Formula  Case  Theory  E_HOMO of the slab's top half (vs. vacuum level) [eV]  LUMO level of the upper half of the slab relative to vacuum [eV]
rearranged form of bare monoclinic HfO2(001)  lateral cell area of 1.05 nm²  HSE06//r²SCAN+rVV10  -8.83  -2.92